crystal	space group	method	result
YPt6Cu	P4/mmm	r2SCAN meta-GGA	worst-axis resistivity scaling figure of merit ρ_0 × λ 9.20 ×10⁻¹⁶ Ω m²
LiRh2Be2	P4/mbm	r2SCAN meta-GGA	worst-axis resistivity scaling figure of merit ρ_0 × λ 15.1 ×10⁻¹⁶ Ω m²
La3YPt8	R3m	r2SCAN meta-GGA	worst-axis resistivity scaling figure of merit ρ_0 × λ 32.8 ×10⁻¹⁶ Ω m²
Zr2Fe3Ir	R-3m	r2SCAN meta-GGA	worst-axis resistivity scaling figure of merit ρ_0 × λ 13.8 ×10⁻¹⁶ Ω m²; current spin polarization 10 %